Simulation summary

* Sc2InGaO6 (P-3m1), +3% uniaxial strain along [11-20], other dimensions held: PBEsol calculated E_g^dir 1.661 eV
* HfZrO4 (P4/mmm): HSE06@PBE calculated E_g^dir 5.241 eV
* ReO3-type aluminium fluoride, R32 phase prior to relaxation: HSE06@PBE calculated E_g^dir 10.53 eV [experiment: AlF3 (R-3c): band gap = 11.0 eV (approximate value)]
* TiSi3O8 (C2/m), in the unit cell of GeSi3O8: HSE06 calculated E_g^dir 3.593 eV
* InGaAlSb3 (Imm2), +1% uniaxial strain along [001], other dimensions held: HSE06@PBE calculated E_g^dir 0.823 eV
* tetragonal germanium disulfide (I-42d): LDA calculated E_g^dir 2.459 eV
* AlB3N3P (Cm), +1% (001) biaxial strain: HSE06@PBE calculated E_g^dir 2.120 eV
* BaMg2Bi2 (P-3m1), [0001] axis strained uniaxially by -1.2%: HSE06@PBE calculated E_g^dir 1.314 eV
* ordered CdSe0.4Te0.6 (R3m), +3.38% shear deformation between [1-100] and [11-20]: PBE (remark: doubtful: the gap is so narrow that the bands may be crossed or inverted) calculated E_g^dir 0.131 eV
* C3Si2 (R3m), -3% biaxial strain in (11-20), no Poisson relaxation: LDA (remark: doubtful: the gap is so narrow that the bands may be crossed or inverted) calculated E_g^dir 1.849 eV
* HfGeO4 (hafnium germanate) (Pmn21), +0.8% (001) biaxial strain: PBEsol calculated E_g^dir 4.011 eV
* PbSbS2Br (C2/m), uniaxial strain ∥ [100]: +2%, transverse dimensions constant: HSE06@PBE calculated E_g^dir 2.052 eV
* ScIn2AlO6 (R3), [0001] axis strained uniaxially by -1%: MS2 calculated E_g^dir 2.926 eV
* TiSn2S2Se4 (P3m1), [11-20] axis strained uniaxially by +1%: HSEsol (remark: doubtful: the step to a band edge, which was taken from another method's bands, may not hold here) calculated E_g^dir 0.819 eV
* BaSnN2C2S2Cl2 (Pm), +0.8% biaxial strain in the (001) plane: HSE06@PBE (remark: doubtful: the step to a band edge, which was taken from another method's bands, may not hold here) calculated E_g^dir 3.715 eV
* BiPb2TaO6 (Pmm2): r2SCAN calculated E_g^dir 2.129 eV